rev-vdW-DF2 predicts that the band of the Ga-N stretch of NH bonded to Ga and Si (mixed with the Si-N stretch of NH bonded to Ga and Si; one mode per cell) at the reacting site after the step N-H* + SiMe3(NMe2) → N-SiMe3* + HNMe2 on saturated GaN(10-10) with one Ga–NH<sub>2</sub> bond per topmost Ga and one N–H bond per topmost N (cell area 1.0 nm²) (remark: the product may have lower forms) has an average length of the bonds undergoing the stretching vibration of 1.906 Å. r2SCAN+rVV10//rev-vdW-DF2 predicts that COOH* on Cl-precovered Ir(111), 7.8 Cl nm⁻² (surface cell area 1.03 nm²) (remark: the same calculation in rev-vdW-DF2 missed its lab check on clean surfaces; the layer rearranges into a higher form than its reference, and a lower one may exist; the search may have missed a lower arrangement of the layer) has a formation energy (gas-phase references: H<sub>2</sub>O, CH<sub>4</sub>, H<sub>2</sub>) of 1.67 eV and a change in adsorption energy relative to the clean surface (positive = weaker binding) of 0.62 eV. r2SCAN ΔSCF on r2SCAN+rVV10 geometries predicts that an F atom (bonded to Pt of the surface) of the adsorbed product of the step MoF6 → MoF5* + F* on bare Pt(111) surface (coverage = 0.94/nm2) (remark: its lab check passed, but had no case like this; the program warned about the relaxation's electronic state; the product may have lower forms) has a F 1s core-level binding energy (CLBE, Fermi-level reference, aligned to one measured peak) of 681.30 eV. RPBE//rev-vdW-DF2 gives the reaction cyclo[C(CH<sub>3</sub>)(SiI<sub>2</sub>)CHCHCHCH]* → cyclo[C(CH<sub>3</sub>)(SiI)CHCHCHCH]* + I* on Si-terminated ZrSi<sub>2</sub>(021) (axes c < a < b) (remark: the saddle has no imaginary mode on a rigid slab; the barrier may be too low, as DFT didn't follow the whole path) an intrinsic activation energy of the surface step, from the adsorbed reactant of 0.03 eV. PBEsol ΔSCF on r2SCAN+rVV10 geometries gives an N atom (bonded to 2 C and Hf; one of 2 alike) of intact adsorbed Hf(NMe2)4 on pristine β-Si<sub>3</sub>N<sub>4</sub>(10-10) (coverage = 0.76/nm2) (remark: not checked against measurements; at best metastable, as a reacted form is lower; a bond of the surface opens) a N 1s core-level shift with respect to N bound to 2 C and Hf in gas-phase Hf(NMe2)4 of 1.54 eV. LAK on r2SCAN geometries predicts that an O atom (bonded to 4 Zn; 3.96 Å from the defect) at interstitial H (charge +1; as a hydroxyl; nearest metals Zn at 2.2 Å, Zn at 2.3 Å, Zn at 2.4 Å, Zn at 2.5 Å and Zn at 2.6 Å) in amorphous In-Zn oxide (In:Zn = 1:5) (remark: such values missed their lab check; a learned potential made the glass) has a C_Q(¹⁷O) of -1.35 MHz. r2SCAN+rVV10//rev-vdW-DF2 gives MoF5 adsorbed on Si-terminated tetragonal MoSi2(112) precovered with 5.6 I per nm² (1.24 nm² cell) (remark: the same calculation in rev-vdW-DF2 missed its lab check on clean surfaces; the surface itself rearranges; the layer rearranges into a higher form than its reference, and a lower one may exist; the search may have missed a lower arrangement of the layer) a ΔE<sub>ads</sub> (negative for stable adsorption) of -1.41 eV. BEEF-vdW on rev-vdW-DF2 geometries gives an ordered monolayer of the carboxylic acid C7H6O2 (R-COOH → RCOO* + H*, R = phenyl, H* on a surface anion) on clean wurtzite ZnO(10-10) slab (2.39 molecules per square nanometre, with 2 in the computational cell) (remark: this kind of calculation missed its lab check; such changes were mostly too negative) a Φ<sub>coated</sub> − Φ<sub>uncoated</sub> (step in E<sub>vac</sub> at zero band bending) of -0.74 eV. r2SCAN meta-GGA predicts that the W<sub>Hf</sub>-H<sub>i</sub> associate in ordered Hf<sub>0.5</sub>Zr<sub>0.5</sub>O<sub>2</sub> [Pc, monoclinic] (polar orthorhombic phase, Hf and Zr in alternate (001) planes, charge +1, C1 symmetry, local vibrational mode: the highest of 3, mainly a stretch of O-H) has a deuterium isotopic shift Δν in the harmonic approximation (D substituted for the defect H) of -971.4 cm⁻¹, a harmonic H/D frequency ratio with the defect's H replaced by D of 1.375 and a harmonic isotopic shift on replacing ¹⁶O with ¹⁸O at a site 0.97 Å from the defect's H of -11.2 cm⁻¹. DD-PBE0 on r2SCAN geometries predicts that an extra Ga atom in amorphous SiOₓ with x = 1.75 (charge +3, Fermi level at mid-gap, mean over cells' lowest sites) (remark: not checked against measurements; the glass is a bond-switching model) has an incorporation energy relative to an isolated Ga atom of 3.58 eV. r2SCAN+rVV10 predicts that polar o-ZrO<sub>2</sub> with 12.5% of the cations replaced by Ce ((111) film, +2% biaxial strain, Zr<sub>28</sub>Ce<sub>4</sub>O<sub>64</sub> SQS cell, homogeneous polarization switching via the tetragonal phase) has an average anion displacement relative to the cations of 0.477 Å and a path-averaged Z* per anion of -1.94 e. RPBE//rev-vdW-DF2 gives atomic Cu adsorbed on Al-terminated θ-CuAl2(001) precovered with 19.2 H per nm² (1.46 nm² cell) (remark: the same calculation in rev-vdW-DF2 missed its lab check on clean surfaces) a formation energy referenced to solid Cu of -0.24 eV. HSE06-D3(BJ)//r2SCAN+rVV10 gives the reaction As2(g) → As2* (adsorption of a growth species) on bare GaSb(110) surface (1.58 nm² surface cell) (remark: not checked against measurements; includes a rearrangement of the surface) an adsorption energy (negative values indicate binding) of -1.97 eV. RPBE-D3(0) on r2SCAN+rVV10 geometries gives unsupported single-layer h-BN containing one N monovacancy (V_N) with a single Cl atom on it (the defect, once relaxed, is different on its two sides, one of which is termed upper) (remark: r2SCAN+rVV10 missed the one such barrier measured; the atom probably desorbs more easily than it passes; assumes that the spin changes freely; partly strain, at r2SCAN+rVV10's lattice constant) a translocation barrier from the upper-side landing site of 5.62 eV and a penetration barrier from the lower side, relative to the initially adsorbed state of 5.62 eV. ωB97M-V/C-PCM//B3LYP-D4 gives the aqueous reaction HOCl + H16O2Si10 (SMILES O[Si]1(O)[SiH]2[SiH2][SiH]3[SiH2][SiH]([SiH2]2)[SiH2][SiH]1[SiH2]3) → HCl + H16O3Si10 (SMILES O[Si]1(O)O[SiH]2[SiH2][SiH]3[SiH2][SiH]([SiH2]2)[SiH2][SiH]1[SiH2]3) (non-ionized species at 1 mol·L⁻¹ in pure water, solvent not modeled explicitly) (remark: checked against only a few measurements) a Gibbs free energy change for the reaction at 25 °C of -434.9 kJ mol⁻¹. r2SCAN+rVV10 gives the reaction Se-Se + H2O → Se-OH + H-Se of one molecule with one Se-Se bond in glassy As<sub>2</sub>Se<sub>3</sub> (for the bond with the lowest-lying transition state identified) (remark: barely checked against measurements; a learned potential made the glass; probably about 0.2 eV too low, to judge by coupled cluster on molecules) an activation barrier ΔE‡ referenced to the molecule's most stable precursor state at the bond of 1.38 eV. r2SCAN meta-GGA gives a V<sub>S</sub> center in zinc-blende ZnS (charge -2, atom: S with 4 Zn at 2.32 to 2.73 Å, 3.6 Å from the defect) (remark: the vacancy's electrons may be shared out unevenly) a ground-state Bader charge of S of -0.95 e and a defect-induced change in the Bader charge on sulfur of -0.01 e. r2SCAN+rVV10 predicts that a shorted metal-ferroelectric-metal structure of Pca2_1 ZrO<sub>2</sub>(001) with Mo(110) as top and bottom electrodes (8 cation planes thick, bcc Mo strained to fit the film, abrupt single-domain model, polarization counted from cubic fluorite, with 1 O removed for each outermost cation at its top interface, polarized toward the top interface, planes counted from the interface that the polarization points away from) (remark: not checked against measurements) has an average cation Bader charge in cation layer 7 of 2.65 e and an average cation Bader charge in cation layer 8 of 1.88 e. r2SCAN on HSE06 geometries gives the Cl<sub>C</sub>-N<sub>i</sub> associate in 4H-SiC (4H polytype, charge -1, spin 1/2, on the hexagonal site of C, about Cs symmetry, nucleus: C with 4 Si at 1.85 to 1.89 Å, 4.27 Å from the atom with the most spin, mean of 2 alike) a N↑ − N↓ in the atom's Voronoi cell of 0.010 electrons. transition-state theory with Eckart tunneling on PW6B95-D3(BJ)//ωB97X-D3(BJ) predicts that the gas-phase abstraction pathway from Nb(CH<sub>3</sub>O)<sub>5</sub> + CH<sub>3</sub> to Nb(CH<sub>3</sub>O)<sub>4</sub>(HCHO) + CH<sub>4</sub> (remark: not checked against measurements) has a log10(k<sub>∞</sub>/cm³ molecule⁻¹ s⁻¹) at 100 °C of -17.1, a log10(k<sub>∞</sub>/cm³ molecule⁻¹ s⁻¹) at 200 °C of -16.5, a log10(k<sub>∞</sub>/cm³ molecule⁻¹ s⁻¹) at 300 °C of -16.0 and a log10(k<sub>∞</sub>/cm³ molecule⁻¹ s⁻¹) at 400 °C of -15.6. ωB97X-D3(BJ) gives the metathesis reaction MoF<sub>6</sub> + GeH<sub>4</sub> → MoHF<sub>5</sub> + GeH<sub>3</sub>F in the gas phase a singlet TS entropy relative to isolated reactants (T = 298 K, p = 1 bar) of -134.3 J/(mol K) and a zero-point energy correction to the activation enthalpy from separated reactants (singlet pathway) of 9.5 kJ mol⁻¹. DD-PBE0 on HSE06 geometries gives the Hf<sub>Ge</sub>-H<sub>i</sub> associate in quartz-type GeO<sub>2</sub> (charge 0, spin 1/2, about C1 symmetry, nucleus: Ge with 4 O at 1.76 to 2.18 Å, with the most spin) (remark: this charge is never the stable one) a C<sub>Q</sub>(⁷³Ge) of 26.4 MHz and a N↑ − N↓ in the atom's Voronoi cell of 0.442 electrons. PBEsol at r2SCAN's lattice gives As on C's site next to O on C's site in C [Fd-3m] (charge +1, Cs symmetry, atom: the defect's O, with 2 C and 1 As as neighbours) a highest local vibrational mode (LVM) frequency with only this atom allowed to move of 838 cm⁻¹. B2GP-PLYP-D3(BJ)//ωB97X-D3(BJ) gives the gas-phase dissociative ionization e⁻ + Ni(OH)(dmap) → Ni(dmap) + OH⁺ + 2 e⁻ (dmap: 1-dimethylamino-2-propoxo) (remark: not checked against measurements; spin-contaminated; an electronic state is unsure) a thermochemical reaction threshold ΔE(0 K) of 17.73 eV. r2SCAN meta-GGA gives P on the Mo site at the tetragonal MoSi<sub>2</sub>(110)/Si-terminated 3C-SiC(111) coincidence interface (interfacial solute density of one atom per 0.71 nm², 4:9 surface cells in coincidence at 0.1°, SiC side strained by -2% and -2.3%) (remark: this method missed its lab check; an idealized interface, with no sites tried inside the SiC) a Rice-Wang change in cleavage work per impurity atom (negative when embrittling), impurity left on the MoSi<sub>2</sub> side of the cleaved interface of -0.97 eV and a change in ideal work of separation per unit area on solute segregation, solute remaining on the MoSi<sub>2</sub> surface of -0.22 J m-2. r2SCAN meta-GGA gives an O atom (bonded to 3 In and 1 Zn; 3.22 Å from the defect) at interstitial H (charge -1; as H on metal; nearest metals In at 1.9 Å, Zn at 2.0 Å, In at 2.2 Å, In at 3.2 Å and In at 3.2 Å) in amorphous oxide of In and Zn in the atomic ratio 1:2 (remark: such values missed their lab check; a learned potential made the glass; usually not the lowest form at this charge) a C_Q(¹⁷O) of -1.55 MHz and a η<sub>Q</sub> of 0.85. r2SCAN+rVV10 predicts that the band of the bend of OH bonded to two Hf and Mo (mixed with the bend of OH bonded to two Hf; the higher in wavenumber of 2 such; one mode per cell) at the reacting site after the step O-H* + MoO2Cl2 → O-MoO2Cl* + HCl on hydroxylated m-HfO<sub>2</sub>(001) (7.6 μ-OH per nm²) (cell area 1.1 nm²) (remark: not checked against measurements; the product may have lower forms) has an absolute IR intensity A per cell (E-field perpendicular to the surface) of 41 km/mol. r2SCAN meta-GGA gives interstitial H in amorphous In-Nb oxide (In:Nb = 5:1) (charge -1, as a hydroxyl whose O is bonded to In at 2.22 Å, In at 2.27 Å, In at 2.32 Å, with the next O 1.64 Å from H) (remark: a learned potential made the glass; this method's wavenumbers just missed their lab check) an ω(O-H), harmonic stretch of 3101 cm⁻¹, a r(O–H) of 0.992 Å and a Bader net charge on hydrogen of 0.59 e. DD-r2SCAN predicts that Re on Al's site in α-Al2O3 [R-3c] (in its lowest form at each charge) (remark: not checked against measurements) has a (0/-1) acceptor level above the valence band of 7.24 eV, a rate of change with pressure of E<sub>T</sub> − E<sub>V</sub> for the (0/-1) level of 10 meV/GPa and a pressure coefficient of the (0/-1) transition level relative to the conduction band, as depth below the CBM of 40 meV/GPa. r2SCAN+rVV10 gives the reaction Ta-N + H2S → Ta-SH + H-N of one molecule with one Ta-N bond in glassy Ta<sub>3</sub>N<sub>5</sub> (at one 1.94 Å bond picked for a low product, with the attacked Ta bonded to 5 N, and the leaving N to 3 Ta at angles of 100° and 102° to the bond, before the molecule comes) (remark: a learned potential made the glass) a net Bader charge of the tantalum atom under attack of 2.56 e and a net Bader charge on the departing N of -1.41 e. r2SCAN with semicore states predicts that an O atom (bonded to 2 Ga and 1 Zn at 1.81 to 2.27 Å) in amorphous oxide of Ga and Zn in the atomic ratio 1:1 (quenched structure 7, no defects) (remark: such values missed their lab check; a learned potential made the glass; the sign means little, as η is near 1) has a C_Q(¹⁷O) of 4.51 MHz. r2SCAN+rVV10 predicts that the reaction Al(OiPr)* + 2 F* → Al vacancy + AlF2(OiPr)(g) at a top Al atom (originally bonded to 5 F) on 5-fold site of α-AlF<sub>3</sub>(01-12) (1.92 nm² surface cell) (remark: not checked against measurements) has an energy change on desorption of the etch product of 6.25 eV.